Calculated properties

Q: What does HSE06 with spin-orbit coupling where it matters, at 300 K give for N6 Ta3 Y1 [P2$_{1}$/m]?
A: The density-of-states mass of the holes in HSE06 is 0.61 mₑ.

Q: What does HSE06 with spin-orbit coupling where it matters, at 300 K give for Ag1 Br2 Cl1 Ga1 H2 Si3 [P$\bar{1}$] (carriers: holes)?
A: The density-of-states mass of the holes in HSE06 is 1.15 mₑ.

Task: estimate the HSE06 with spin-orbit coupling where it matters, at 300 K result for ordered GaSb$_{0.125}$As$_{0.875}$ [F$\bar{4}$3m].
Answer: density-of-states mass of the holes in HSE06 0.54 mₑ

Task: estimate the HSE06 with spin-orbit coupling where it matters, at 300 K result for Be3 Se4 Zn1 [Cm].
Answer: density-of-states mass of the holes in HSE06 0.57 mₑ